When an O atom (bonded to 4 In; 3.28 Å from the defect) at an O vacancy (charge +2; the missing O was bonded to 3 In and 1 Zn; nearest metals In at 2.2 Å, In at 2.3 Å, Zn at 2.7 Å, In at 2.7 Å and In at 3.4 Å) in amorphous In-Zn oxide (In:Zn = 5:1) is calculated with LAK on r2SCAN geometries (remark: such values missed their lab check; a learned potential made the glass), the quadrupole coupling C_Q of ¹⁷O is -2.09 MHz.

When an O atom (bonded to 1 In and 2 Zn at 1.87 to 2.10 Å) in In-Ga-Zn oxide (amorphous, 2:1:3 metal atomic ratio) (defect-free, melt-quenched sample 4) is calculated with r2SCAN meta-GGA (remark: such values missed their lab check; a learned potential made the glass), the quadrupole coupling C_Q of ¹⁷O is 4.13 MHz and the field-gradient asymmetry η is 0.16.

We ran LAK on r2SCAN geometries on an O atom (bonded to 4 Ga; 3.18 Å from the defect) at an O vacancy (charge 0; the missing O was bonded to 3 Ga and 1 Zn; nearest metals Ga at 1.6 Å, Ga at 1.8 Å, Ga at 2.1 Å, Zn at 2.7 Å and Ga at 3.5 Å) in a-GaZnO (Ga:Zn = 5:1) (remark: such values missed their lab check; a learned potential made the glass) and found that its quadrupole coupling C_Q of ¹⁷O is 1.05 MHz.

We ran r2SCAN meta-GGA on an O atom (bonded to 2 In and 2 Ga; 3.78 Å from the defect) at interstitial H (charge +1; as a hydroxyl; nearest metals Ga at 2.3 Å, Ga at 2.4 Å, Ga at 2.7 Å, Ga at 2.8 Å and In at 2.9 Å) in a-InGaO (In:Ga = 1:1) (remark: such values missed their lab check; a learned potential made the glass) and found that its quadrupole coupling C_Q of ¹⁷O is 2.45 MHz and its field-gradient asymmetry η is 0.33.

We ran LAK on r2SCAN geometries on an O atom (bonded to 3 Ga; 2.91 Å from the defect) at an O vacancy holding two H (charge +2; as one H on metal and a hydroxyl; the missing O was bonded to 3 Ga; nearest metals Ga at 1.9 Å, Ga at 1.9 Å, Ga at 3.1 Å, Ga at 3.8 Å and Ga at 3.9 Å) in amorphous In-Ga oxide (In:Ga = 1:5) (remark: such values missed their lab check; a learned potential made the glass) and found that its quadrupole coupling C_Q of ¹⁷O is 6.85 MHz.

When an O atom (bonded to 1 Ga and 3 Zn; 3.33 Å from the defect) at an O vacancy (charge 0; the missing O was bonded to 2 Ga and 1 Zn; nearest metals Ga at 1.5 Å, Ga at 1.7 Å, Zn at 2.0 Å, Zn at 3.5 Å and Ga at 3.6 Å) in In-Ga-Zn oxide (amorphous, 1:1:2 metal atomic ratio) is calculated with r2SCAN meta-GGA (remark: such values missed their lab check; a learned potential made the glass), the quadrupole coupling C_Q of ¹⁷O is -2.86 MHz and the field-gradient asymmetry η is 0.42.

When an O atom (bonded to 1 Ga and 3 Zn at 1.89 to 2.00 Å) in In-Ga-Zn oxide (amorphous, 1:1:4 metal atomic ratio) (defect-free, melt-quenched sample 6) is calculated with HSE06 on r2SCAN geometries (remark: such values missed their lab check; a learned potential made the glass), the quadrupole coupling C_Q of ¹⁷O is -2.37 MHz.

When an O atom (bonded to 3 In and 1 Ga at 2.07 to 2.35 Å) in In-Ga-Zn oxide (amorphous, 3:2:1 metal atomic ratio) (defect-free, melt-quenched sample 8) is calculated with r2SCAN meta-GGA (remark: such values missed their lab check; a learned potential made the glass), the quadrupole coupling C_Q of ¹⁷O is -1.80 MHz and the field-gradient asymmetry η is 0.36.

When an O atom (bonded to 2 In and 2 Zn; 3.86 Å from the defect) at interstitial H (charge -1; as a hydroxyl; nearest metals In at 2.5 Å, Zn at 2.5 Å, In at 2.6 Å, In at 2.7 Å and In at 3.0 Å) in a-InZnO (In:Zn = 2:1) is calculated with HSE06 on r2SCAN geometries (remark: such values missed their lab check; a learned potential made the glass; it may ionize in a larger cell; metals trap two of the electrons, and in HSE06 such forms are almost never as stable as charge +1), the quadrupole coupling C_Q of ¹⁷O is -3.20 MHz.

We ran LAK on r2SCAN geometries on an O atom (bonded to 1 Ga and 3 Zn; 3.57 Å from the defect) at an O vacancy holding one H (charge -1; as H on metal; the missing O was bonded to 2 Ga and 1 Zn; nearest metals Ga at 1.6 Å, Zn at 2.0 Å, Ga at 2.9 Å, Zn at 3.0 Å and Zn at 3.3 Å) in a-GaZnO (Ga:Zn = 1:5) (remark: such values missed their lab check; a learned potential made the glass; metals trap two of the electrons, and in HSE06 such forms are almost never as stable as charge +1) and found that its quadrupole coupling C_Q of ¹⁷O is -2.66 MHz.

When an O atom (bonded to 3 In and 1 Zn; 2.61 Å from the defect) at an O vacancy holding one H (charge -1; as H on metal; the missing O was bonded to 4 In; nearest metals In at 2.2 Å, In at 2.3 Å, In at 2.5 Å, In at 2.6 Å and Ga at 3.5 Å) in In-Ga-Zn oxide (amorphous, 3:1:1 metal atomic ratio) is calculated with HSE06 on r2SCAN geometries (remark: such values missed their lab check; a learned potential made the glass; it may ionize in a larger cell; metals trap two of the electrons, and in HSE06 such forms are almost never as stable as charge +1), the quadrupole coupling C_Q of ¹⁷O is 2.72 MHz.

When an O atom (bonded to 3 Ga; 3.18 Å from the defect) at interstitial H (charge -1; as a hydroxyl; nearest metals Ga at 2.5 Å, Ga at 2.6 Å, In at 2.8 Å, Ga at 2.8 Å and Ga at 3.6 Å) in In-Ga-Zn oxide (amorphous, 1:4:1 metal atomic ratio) is calculated with HSE06 on r2SCAN geometries (remark: such values missed their lab check; a learned potential made the glass; metals trap two of the electrons, and in HSE06 such forms are almost never as stable as charge +1), the quadrupole coupling C_Q of ¹⁷O is 4.86 MHz.

We ran r2SCAN meta-GGA on an O atom (bonded to 1 In and 3 Zn at 1.99 to 2.38 Å) in In-Ga-Zn oxide (amorphous, 5:1:6 metal atomic ratio) (defect-free, melt-quenched sample 7) (remark: such values missed their lab check; a learned potential made the glass; the sign means little, as η is near 1) and found that its quadrupole coupling C_Q of ¹⁷O is -3.54 MHz and its field-gradient asymmetry η is 0.99.

When an O atom (bonded to 1 In and 3 Ga; 3.62 Å from the defect) at an O vacancy holding one H (charge -1; as H on metal; the missing O was bonded to 2 Ga; nearest metals Ga at 1.4 Å, Ga at 1.7 Å, Ga at 2.6 Å, In at 2.9 Å and In at 3.5 Å) in amorphous In-Ga oxide (In:Ga = 1:2) is calculated with HSE06 on r2SCAN geometries (remark: such values missed their lab check; a learned potential made the glass; metals trap two of the electrons, and in HSE06 such forms are almost never as stable as charge +1), the quadrupole coupling C_Q of ¹⁷O is 2.34 MHz.

We ran r2SCAN meta-GGA on an O atom (bonded to 2 In and 2 Zn; 3.85 Å from the defect) at an O vacancy with one H 2.7 Å away (charge -1; as H on metal; the missing O was bonded to 1 In and 2 Zn; the metals nearest to the vacant site are Zn at 1.2 Å, Zn at 1.8 Å, In at 2.3 Å, Ga at 2.9 Å and Ga at 2.9 Å) in non-crystalline InGaZnO₄ (remark: such values missed their lab check; a learned potential made the glass; metals trap two of the electrons, and in HSE06 such forms are almost never as stable as charge +1) and found that its quadrupole coupling C_Q of ¹⁷O is 3.49 MHz and its field-gradient asymmetry η is 0.32.

When an O atom (bonded to 2 In and 1 Ga; 2.42 Å from the defect) at interstitial H (charge -1; as a hydroxyl; nearest metals In at 2.6 Å, In at 2.6 Å, In at 2.8 Å, In at 2.9 Å and In at 3.3 Å) in a-InGaO (In:Ga = 2:1) is calculated with LAK on r2SCAN geometries (remark: such values missed their lab check; a learned potential made the glass; metals trap two of the electrons, and in HSE06 such forms are almost never as stable as charge +1), the quadrupole coupling C_Q of ¹⁷O is 4.05 MHz.

When an O atom (bonded to 1 Ga and 2 Zn at 1.87 to 1.96 Å) in a-GaZnO (Ga:Zn = 2:1) (defect-free, melt-quenched sample 5) is calculated with HSE06 on r2SCAN geometries (remark: such values missed their lab check; a learned potential made the glass; the sign means little, as η is near 1), the quadrupole coupling C_Q of ¹⁷O is -4.26 MHz.

We ran r2SCAN meta-GGA on an O atom (bonded to 4 In; 3.68 Å from the defect) at interstitial H (charge +1; as a hydroxyl; nearest metals In at 2.8 Å, Zn at 2.8 Å, In at 2.9 Å, Ga at 3.4 Å and In at 3.7 Å) in In-Ga-Zn oxide (amorphous, 10:1:1 metal atomic ratio) (remark: such values missed their lab check; a learned potential made the glass; includes a lasting rearrangement of the glass) and found that its quadrupole coupling C_Q of ¹⁷O is -2.42 MHz and its field-gradient asymmetry η is 0.83.

When an O atom (bonded to 3 Ga at 1.82 to 1.96 Å) in In-Ga-Zn oxide (amorphous, 2:3:1 metal atomic ratio) (defect-free, melt-quenched sample 5) is calculated with HSE06 on r2SCAN geometries (remark: such values missed their lab check; a learned potential made the glass), the quadrupole coupling C_Q of ¹⁷O is 4.45 MHz.

When an O atom (bonded to 2 In and 2 Zn; 2.95 Å from the defect) at an O vacancy (charge 0; the missing O was bonded to 4 Zn; nearest metals Zn at 1.6 Å, Zn at 1.7 Å, Zn at 1.8 Å, Zn at 2.5 Å and In at 3.0 Å) in amorphous In-Zn oxide (In:Zn = 1:5) is calculated with LAK on r2SCAN geometries (remark: such values missed their lab check; a learned potential made the glass; it may ionize in a larger cell; the sign means little, as η is near 1), the quadrupole coupling C_Q of ¹⁷O is 2.49 MHz.

When an O atom (bonded to 1 Ga and 2 Zn; 3.10 Å from the defect) at an O vacancy with one H 2.3 Å away (charge -1; as H on metal; the missing O was bonded to 1 In, 1 Ga and 1 Zn; the metals nearest to the vacant site are Ga at 1.6 Å, In at 1.8 Å, Zn at 2.6 Å, Zn at 2.9 Å and Ga at 3.4 Å) in In-Ga-Zn oxide (amorphous, 2:1:1 metal atomic ratio) is calculated with LAK on r2SCAN geometries (remark: such values missed their lab check; a learned potential made the glass; metals trap two of the electrons, and in HSE06 such forms are almost never as stable as charge +1), the quadrupole coupling C_Q of ¹⁷O is 4.00 MHz.

When an O atom (bonded to 1 Ga and 3 Zn; 2.55 Å from the defect) at an O vacancy holding one H (charge +1; as H on metal; the missing O was bonded to 2 Ga and 1 Zn; nearest metals Zn at 1.9 Å, Ga at 2.0 Å, Ga at 2.4 Å, Zn at 3.2 Å and Ga at 3.3 Å) in a-GaZnO (Ga:Zn = 1:2) is calculated with HSE06 on r2SCAN geometries (remark: such values missed their lab check; a learned potential made the glass), the quadrupole coupling C_Q of ¹⁷O is 3.52 MHz.

When an O atom (bonded to 2 Ga and 1 Zn; 3.41 Å from the defect) at an O vacancy holding two H (charge 0; as two H on metals; the missing O was bonded to 2 Ga and 1 Zn; nearest metals Ga at 1.8 Å, Zn at 2.0 Å, Zn at 3.0 Å, Zn at 3.1 Å and Ga at 3.2 Å) in a-GaZnO (Ga:Zn = 1:1) is calculated with r2SCAN meta-GGA (remark: such values missed their lab check; a learned potential made the glass; includes a lasting rearrangement of the glass), the quadrupole coupling C_Q of ¹⁷O is 3.99 MHz and the field-gradient asymmetry η is 0.79.

We ran HSE06 on r2SCAN geometries on an O atom (bonded to 3 In and 1 Zn; 3.25 Å from the defect) at interstitial H (charge -1; as a hydroxyl; nearest metals In at 2.6 Å, Zn at 2.6 Å, In at 2.6 Å, In at 2.9 Å and Zn at 2.9 Å) in amorphous In-Zn oxide (In:Zn = 1:1) (remark: such values missed their lab check; a learned potential made the glass; metals trap two of the electrons, and in HSE06 such forms are almost never as stable as charge +1; includes a lasting rearrangement of the glass) and found that its quadrupole coupling C_Q of ¹⁷O is 3.42 MHz.